| Compound | Space group | Method | Remark | E_mix (ref. HfZrTi₂O₈ and HfZrSi₂O₈, both I4̄) [meV atom⁻¹] |
|---|---|---|---|---|
| HfO₈SiTiZr | No. 82 | HSE | doubtful: it includes the strain energy of another functional's geometry | -4.322 |